Computed values

| Compound | Space group | System | Method | Remark | Result |
|---|---|---|---|---|---|
| BiPd2(10-10) surface | P-62m, hexagonal | 20.0 Å thick | BEEF-vdW | - | density of states within about 0.2 eV of the Fermi level 0.504 states/eV per atom |
| NiMn3(100) surface | I4/mmm, tetragonal | 3.5 Å thick | DFT (r2SCAN) | doubtful | density of states within about 0.2 eV of the Fermi level 0.458 states/eV per atom; spin polarisation near the Fermi level 8.74 % |
| Zr2CS MAX phase | - | - | DFT (r2SCAN) | - | density of states within about 0.2 eV of the Fermi level 0.215 states/eV per atom |
| Pt2LaGe(100) surface | Pnma, orthorhombic | 11.4 Å thick | DFT (r2SCAN) | - | density of states within about 0.2 eV of the Fermi level 0.541 states/eV per atom |
| TiSiGe(010) surface | Fdd2, orthorhombic | 8.6 Å thick | DFT-PBEsol | - | density of states within about 0.2 eV of the Fermi level 0.903 states/eV per atom |
| Sc3RhGaAl2Sn2 | Amm2 | - | DFT (r2SCAN) | - | density of states within about 0.2 eV of the Fermi level 0.315 states/eV per atom |
| Nb5S4 | I4/m | - | DFT (r2SCAN) | - | density of states within about 0.2 eV of the Fermi level 0.503 states/eV per atom |
| Pt3In8Ga | Pm-3m | (111) surface, 7.4 Å film | DFT-PBEsol | - | density of states within about 0.2 eV of the Fermi level 0.393 states/eV per atom |